Simulation summary

amorphous In-Ga-Zn oxide (In:Ga:Zn = 3:1:1), O atom (bonded to 2 In and 3 Zn at 2.06 to 2.49 Å), defect-free, quenched sample 8
functional: HSE06 on r2SCAN geometries
remark: such values missed their lab check; a learned potential made the glass
¹⁷O quadrupolar coupling constant C_Q: -2.26 MHz

wurtzite GaN, defect pair of gallium-site cadmium and gallium-site aluminum, charge 0, spin 1/2, about Cs symmetry, nucleus: Ga with 4 N at 1.94 to 1.95 Å, 3.52 Å from the atom with the most spin
functional: DD-PBE0 on HSE06 geometries
remark: the isotropic part lacks core polarization
⁶⁹Ga isotropic hyperfine coupling: -15.2 MHz
⁶⁹Ga anisotropic hyperfine parameter b (A∥ = a + 2b): 0.41 MHz

a-ZrO2/a-Al2O3 stack, Zr atom (bonded to 6 O at 2.02 to 2.24 Å; 2.1 Å from the defect's centre; 0.8 Å into the amorphous ZrO2 from the interface) at an O vacancy (charge +2; 1.9 Å into the amorphous ZrO2 from the interface) in a stack
functional: HSE
remark: one small model of the interface; includes a wider rearrangement of the stack; atoms move off their sites; the defect has rebonded away from its first site
Zr IAO charge (ground state): 1.69 e

reaction of Ti(NH2)3F with NH3 to form Ti(NH2)4 and HF in the gas phase
functional: ωB97X-D3(BJ)
entropy of reaction at 298 K and 1 bar: 0.7 J/(mol K)
ΔZPE of reaction: -8.1 kJ mol⁻¹

zinc-blende CdTe (space group F-43m), defect pair of a hydrogen interstitial defect and cadmium-site sodium, minimum-energy configuration at every charge state
functional: HSE
remark: not checked against measurements
lowest eigenvalue of the elastic dipole tensor in charge state 0 (positive for lattice expansion): 0.2 eV
middle principal value of the elastic dipole tensor Pij at q = 0 (positive = expands the crystal): 4.1 eV
P1 in the 0 charge state (elastic dipole principal values ordered P1 ≥ P2 ≥ P3, positive for dilatation of the crystal): 4.1 eV

Si/Ti-terminated (131) surface of C54-type TiSi2 containing one Ag-on-Ti point defect 4.6 Å deep, a < b < c setting
functional: rev-vdW-DF2
height of Ag relative to the top atomic plane of the clean surface: -4.56 angstrom
Ag displacement from the ideal lattice site: 0.05 angstrom
minimum Ag–Si interatomic distance: 2.62 angstrom
q_Bader(Ag): -0.34 e
largest atomic displacement in the host lattice: 0.30 angstrom

CH3C(O)CHCHCHCH* + O* -> CH2C(O)CHCHCHCH* + OH* on Pt (111)
functional: r2SCAN+rVV10//rev-vdW-DF2
remark: the same calculation in rev-vdW-DF2 missed its lab check; the barrier may be too low, as DFT didn't follow the whole path
activation barrier with respect to the separately adsorbed reactants: 1.10 eV

clean rutile SnO2(110), ordered monolayer of the amine C4H11N (R-NH2 → RNH2*, R = butyl), 1-molecule cell, 2.33 molecules/nm²
functional: optB88-vdW on rev-vdW-DF2 geometries
remark: this kind of calculation missed its lab check; sensitive to the slab's thickness; such changes were mostly too negative
work function shift relative to the uncoated surface, from the vacuum potential step in the absence of band bending: -2.04 eV

surface reaction SiH3Cl* → SiH3* + Cl* over NiSi(111) (Ni/Si termination) at an acac coverage of 1.9 per nm², 1.54 nm² cell, acac: acetylacetonate
functional: optB88-vdW//rev-vdW-DF2
remark: the same calculation in rev-vdW-DF2 missed its lab check on clean surfaces' barriers; the clean surface was searched harder than the layer; getting through the layer probably has a higher barrier; the clean surface's cell may differ in width; it binds differently on the clean surface
TS energy shift, covered minus clean surface, gas-referenced: -0.36 eV

CoSi2 (space group Fm-3m), dissolved Ga, rich limits set by the pure elements or spontaneous vacancies, ignoring other compounds
functional: RPBE on r2SCAN geometries
remark: not checked against measurements; a lower, disordered structure isn't counted; this route is in doubt
Co-rich equilibrium activation enthalpy of interstitial diffusion, with its most stable site as the zero of energy: 4.27 eV
Si-rich equilibrium activation enthalpy of interstitial diffusion, with its most stable site as the zero of energy: 3.65 eV

Mg-doped polar orthorhombic Hf0.25Zr0.75O2 (Pca2₁) with Mg on 3.12% of cation sites and charge-compensating vacancies on 1.56% of O sites, 0 GPa, Zr24Hf7MgO63 quasirandom supercell, single configuration
functional: r2SCAN+rVV10
mass density: 6.883 g/cm^3
effective polar vibrational mode frequency: 304 cm-1

β-Si3N4(10-10) (NH2: 4.5 nm⁻², NH: 4.5 nm⁻²), etch step (*N)3Si(OH) + H2O(g) + H2O(g) → (*N)2Si(OH)2 + *NH + H2O(g) (H2O breaking the Si-N back bond, with a second H2O as the proton's relay), cell area 1.32 nm²
functional: HSE06-D3(BJ)//r2SCAN+rVV10 with a ωB97M-V cluster correction
remark: not checked against measurements; a better way to the gas may need less
energy required to desorb the volatile reaction product: 0.31 eV

amorphous In-Zn oxide (In:Zn = 2:1), O atom (bonded to 4 In at 2.05 to 2.34 Å), defect-free, quenched sample 8
functional: r²SCAN
remark: such values missed their lab check; a learned potential made the glass; the sign means little, as η is near 1
¹⁷O quadrupolar coupling constant C_Q: -1.56 MHz
EFG tensor asymmetry: 0.99

GeSe2 glass, one Kr atom
functional: PBE0-D3(BJ) on r2SCAN+rVV10 geometries
remark: not checked against measurements; a learned potential made the glass; in some cells one of the path's saddles is unconfirmed, so the barrier may be too low
activation energy for permeation, from the gas phase to the top of the easiest path through the glass (median of 5 cells): 0.83 eV

sapphire (Al2O3), defect pair of a copper interstitial defect and aluminum-site calcium, charge 0, atom: Ca with 6 O at 2.06 to 2.40 Å, part of the defect
functional: r²SCAN
ground-state Bader charge of Ca: 1.49 e

(111)-oriented Si slab with one Si-H bond per top atom, to which 0.9 HCl per nm² is then added, recoil ejection of H from the surface, hydrogen at the very top of the slab, attached through 1 H–Si bond, recoiling perpendicularly outward, 0 K, 1.15 nm² cell
functional: r2SCAN molecular dynamics
remark: not checked against measurements
estimated outward kinetic energy of the ejected H atom after a recoil of 3.593 eV: 0.08 eV
estimated outward kinetic energy of the ejected H atom after a recoil of 5.137 eV: 1.66 eV